2H-tungsten diselenide, P incorporated on the Se sublattice (P_Se); DD-RSH-CAM; minimum P–W interatomic distance in charge state 0: 2.39 Å; displacement of P from the lattice site in charge state 0: 0.10 Å